Calculated properties

We ran HSE06 on ordered Rb0.5Cs0.25K0.25AgS (C2/m) and found that its lowest optical phonon at the zone centre (negative if imaginary) is 43.85 cm⁻¹.
We ran PBEsol on ordered BeZn0.5Cd0.5Te2 (Pc) (remark: doubtful) and found that its electron effective mass is 0.31 electron masses.
We ran WC on Ga2Se2Te (I41md) (remark: doubtful: it includes the strain energy of another functional's geometry) and found that its formation energy is -0.47 eV per atom.
When MgHg2ZnS4 (I-42m) is calculated with HSE06, the volume is 23.5 Å³ per atom.
We ran N12 on MnCo4Pd (P2/m) and found that its magnetic moment is 1.64 μB per atom.
When CoNiGeSi3 (R3m) is calculated with HSE06, the volume is 13.0 Å³ per atom.
When delafossite CuGaO2 (R-3m) (+0.8% strain applied along the [0001] axis) is calculated with r²SCAN, the static dielectric constant is 9.9.
When ZrIr2Zn (P4/mmm) ((110) in-plane biaxial strain of +0.75%) is calculated with r²SCAN, the strain normal to the (110) plane is -0.549 %.
We ran r²SCAN on Na5LiCl3Br3 (P1) and found that its electron effective mass is 0.45 electron masses.
We ran MACE-MPA-0 (machine-learned potential) on Cs4Cu2AuAg (Pmm2) and found that its elastic Debye temperature is 104.1 K.
We ran HSE06 on Ti3Fe (Immm) and found that its lowest optical phonon at the zone centre (negative if imaginary) is 124.4 cm⁻¹.
When Na2TlInF6 (R3) (strained +4.5% in shear between [0001] and [11-20]) is calculated with CAM-B3LYP, the calculated band gap is 8.11 eV.
We ran SG4 on TiWSi2C4 (P3m1) and found that its volume is 11.4 Å³ per atom.
When ClF (P21/c) (P = 1.5 GPa) is calculated with HSE06+D3 (remark: without LO-TO splitting), the highest zone-center phonon is 779 cm⁻¹.
We ran PBEsol on K2NaAsBr2Cl4 (I4/mmm) and found that its formation energy is -1.40 eV per atom.
When BaBeGeO4 (Cm) (on the lattice of BaBeSiO4) is calculated with HLE17, the calculated smallest direct gap is 5.548 eV.
We ran r²SCAN on ordered AuAlSTe0.5Se0.5 (P1) (remark: without LO-TO splitting) and found that its highest zone-center phonon is 428 cm⁻¹.
When ZrAuCu4 (F-43m) is calculated with OFR2, the density of states within about 0.2 eV of the Fermi level is 0.550 states/eV per atom.
We ran LDA on Mo6RhCu (Pm-3) and found that its calculated band gap is 0.00 eV.
We ran r²SCAN on Cs2SnClBr5 (I4mm) (remark: doubtful) and found that its hole mass (harmonic mean over directions) is 1.258 m_e.
When Hf3ZrN3 (R3m) is calculated with optB88-vdW, the density of states within about 0.2 eV of the Fermi level is 0.628 states/eV per atom.
We ran optB88-vdW on ScAgPdIn (F-43m) and found that its volume is 18.5 Å³ per atom.
When ordered NbS0.75Se1.25 (P3m1) (-2.4% strain applied along the [1-100] axis) is calculated with r2SCAN+D3(BJ) (remark: doubtful: two programs disagree under rVV10), the lattice constant c is 25.38 Å.
When AuPS2 (Cm) is calculated with HSE06+D3(BJ), the volume is 20.6 Å³ per atom.